tetragonal AlBaInTe4 (P4/nbm) was studied in r2SCAN+rVV10, where its mean on site force constant (Ba) equals 53 N/m, its mean on site force constant (In) equals 119 N/m, its mean on site force constant (Al) equals 127 N/m and its mean on site force constant (Te) equals 90 N/m.
Within r2SCAN+U, rhombohedral Mg2O6TaV (R3) is found to have a mean on site force constant (Mg) of 166 N/m, a mean on site force constant (Ta) of 495 N/m, a mean on site force constant (V) of 293 N/m and a mean on site force constant (O) of 212 N/m.
tetragonal NaO4Re (I41/a) was studied in r2SCAN, where its mean on site force constant (Na) equals 27 N/m, its mean on site force constant (Re) equals 1238 N/m and its mean on site force constant (O) equals 307 N/m.
Within r2SCAN, monoclinic CrFO4Y (C2/m) is found to have a mean on site force constant (Y) of 220 N/m, a mean on site force constant (Cr) of 1024 N/m, a mean on site force constant (O) of 275 N/m and a mean on site force constant (F) of 105 N/m.